r²SCAN run on La3MgIr2 in Ibam, 193Ir Mössbauer spectrum finished: iridium isomer shift referenced to metallic iridium = 3.03 mm/s
r²SCAN run on Ca2Ag2IrO6 in C2/m, 193Ir Mössbauer spectrum finished: iridium isomer shift referenced to metallic iridium = 0.74 mm/s
r²SCAN run on Ir2Zn2Ga in P4/mbm, 193Ir Mössbauer spectrum finished: iridium isomer shift referenced to metallic iridium = -0.54 mm/s
r²SCAN run on Zr4IrC2 in Cmcm, 193Ir Mössbauer spectrum finished: iridium isomer shift referenced to metallic iridium = 2.62 mm/s
r²SCAN run on Sr6IrIn2 in P2_1/c, 193Ir Mössbauer spectrum finished: iridium isomer shift referenced to metallic iridium = 3.21 mm/s
r²SCAN run on Sc2RhIrAl4 in Amm2, 193Ir Mössbauer spectrum finished: iridium isomer shift referenced to metallic iridium = 1.32 mm/s
r²SCAN run on Fe7Ir in P4/mmm, 193Ir Mössbauer spectrum finished: iridium isomer shift referenced to metallic iridium = 0.88 mm/s
r²SCAN run on Sr4Mg3Ir2 in C2/m, 193Ir Mössbauer spectrum finished: iridium isomer shift referenced to metallic iridium = 1.35 mm/s
r²SCAN run on IrPd3In4 in P4/mmm, 193Ir Mössbauer spectrum finished: iridium isomer shift referenced to metallic iridium = -1.39 mm/s
r²SCAN run on Sc2FeIrGa4 in Amm2, 193Ir Mössbauer spectrum finished: iridium isomer shift referenced to metallic iridium = 0.29 mm/s
r²SCAN run on Sc2Ir4GaAl in P4/mmm, 193Ir Mössbauer spectrum finished: iridium isomer shift referenced to metallic iridium = -0.29 mm/s
r²SCAN run on YBiIrO6 in P-31c, 193Ir Mössbauer spectrum finished: iridium isomer shift referenced to metallic iridium = 0.62 mm/s
r²SCAN run on Y2RhIrSi2 in Pmc2_1, 193Ir Mössbauer spectrum finished: iridium isomer shift referenced to metallic iridium = 0.48 mm/s
r²SCAN run on BaIr2Ga3 in Cmcm, 193Ir Mössbauer spectrum finished: iridium isomer shift referenced to metallic iridium = -0.31 mm/s
r²SCAN run on FeRh2Ir in Cmmm, 193Ir Mössbauer spectrum finished: iridium isomer shift referenced to metallic iridium = 0.77 mm/s
r²SCAN run on Na3IrH6 in Pnma, 193Ir Mössbauer spectrum finished: iridium isomer shift referenced to metallic iridium = 0.13 mm/s
r²SCAN run on MgFeIr4Ga2 in P4/mmm, 193Ir Mössbauer spectrum finished: iridium isomer shift referenced to metallic iridium = -0.83 mm/s
r²SCAN run on Fe3RhIr in Cmcm, 193Ir Mössbauer spectrum finished: iridium isomer shift referenced to metallic iridium = 0.27 mm/s
r²SCAN run on CoNiIrGa in F-43m, 193Ir Mössbauer spectrum finished: iridium isomer shift referenced to metallic iridium = -0.02 mm/s, QS(Ir) = 0.00 mm/s
r²SCAN run on LaRhIrSb2 in P4/nmm, 193Ir Mössbauer spectrum finished: iridium isomer shift referenced to metallic iridium = -0.01 mm/s
r²SCAN run on Zr3NiRhIrAl3 in P-6, 193Ir Mössbauer spectrum finished: iridium isomer shift referenced to metallic iridium = 1.97 mm/s
r²SCAN run on Ca2Ir2Al3 in C2/m, 193Ir Mössbauer spectrum finished: iridium isomer shift referenced to metallic iridium = 1.01 mm/s
r²SCAN run on Y2IrPd3Ge4 in P-4m2, 193Ir Mössbauer spectrum finished: iridium isomer shift referenced to metallic iridium = -0.46 mm/s
r²SCAN run on BaIr2Ga2 in Fddd, 193Ir Mössbauer spectrum finished: iridium isomer shift referenced to metallic iridium = 0.02 mm/s
r²SCAN run on Y2RuIrGa in Imm2, 193Ir Mössbauer spectrum finished: iridium isomer shift referenced to metallic iridium = 1.55 mm/s
r²SCAN run on Hf5Ni2Ir in I4/mcm, 193Ir Mössbauer spectrum finished: iridium isomer shift referenced to metallic iridium = 2.54 mm/s
r²SCAN run on Zr3Ir in I-42m, 193Ir Mössbauer spectrum finished: iridium isomer shift referenced to metallic iridium = 2.58 mm/s
r²SCAN run on ThIrIn5 in P4/mmm, 193Ir Mössbauer spectrum finished: iridium isomer shift referenced to metallic iridium = -0.77 mm/s
r²SCAN run on Ca2Rh3IrSi4 in P-4m2, 193Ir Mössbauer spectrum finished: iridium isomer shift referenced to metallic iridium = 0.27 mm/s
r²SCAN run on IrCu3Zn in P2_1/m, 193Ir Mössbauer spectrum finished: iridium isomer shift referenced to metallic iridium = -0.26 mm/s
r²SCAN run on Mg2Ir2Sn in C2/c, 193Ir Mössbauer spectrum finished: iridium isomer shift referenced to metallic iridium = 0.98 mm/s
r²SCAN run on Y3Mg2RhIr2In in Amm2, 193Ir Mössbauer spectrum finished: iridium isomer shift referenced to metallic iridium = 1.97 mm/s